With HSE06 hybrid DFT, we obtain for F9MoSn3 (space group Cc, No. 9) a calculated VBM–CBM gap of 3.17 eV.

Calculations on Co11CuO16 (space group P2/m, No. 10) with HSE06 hybrid DFT yield a calculated VBM–CBM gap of 2.08 eV.

With HSE06 hybrid DFT, we obtain for NiTi3S6 (space group P-31c) a calculated VBM–CBM gap of 0.00 eV. When Ni0.3333TiS2 (alloy) is measured, the band gap is 0 eV (a metal, no gap).

Calculations on AgBiSn2 (space group P4/mmm, No. 123) with r2SCAN+rVV10 yield a calculated VBM–CBM gap of 0.00 eV.

With HSE06 hybrid DFT, we obtain for TiGeO3 (space group I4/m) a calculated VBM–CBM gap of 2.69 eV.

Calculations on Nb2(PO4)3 (space group Pbcn) with r2SCAN meta-GGA yield a calculated VBM–CBM gap of 0.00 eV.

With HSE06 hybrid DFT, we obtain for B12BrH12K3 (space group R-3m, No. 166) a calculated VBM–CBM gap of 6.18 eV.

Calculations on LiCu2F4 (space group P21/m) with HSE06 hybrid DFT yield a calculated VBM–CBM gap of 0.67 eV.